Q: What does r2SCAN+U give for perovskite lutetium manganite (temp. 600 K)?
A: The third- to second-order force ratio F_3/F_2 in percent at classical thermal displacements is 21, the four-phonon share of heat-carrying phonon scattering in per cent is 16 and the wave-like tunneling share of κ_L in percent is 26.

Q: What does r2SCAN give for Ba3Sc2O6 (I4/mmm)?
A: The volume is 16.8 Å³ per atom.

Task: estimate the r2SCAN result for zinc silicate (I-42m) (temp. 300 K).
Answer: phonon thermal conductivity along the a axis 18 W/(m·K), phonon thermal conductivity along b 18 W/(m·K) and κ_ph ∥ c 24 W/(m·K)

Q: What does r2SCAN + SOC give for holes in defect chalcopyrite HgGa2S4 (I-4)?
A: The maximum PF/τ at room temperature is 30 ×10¹⁰ W/(m K² s), the maximum PF/τ at 600 K is 54 ×10¹⁰ W/(m K² s) and the maximum PF/τ at 900 K is 62 ×10¹⁰ W/(m K² s).